ScSiTe3 (space group P-31m) by HSE06+D3(BJ) → theoretical Eg^dir 1.492 eV, hole effective mass mh* harmonically averaged over directions 0.300 m_e, isotropic shear modulus μ (Hill approximation) 23.82 GPa, VRH Young's modulus 57.95 GPa, elastic stiffness c11 90.49 GPa, elastic stiffness c12 19.50 GPa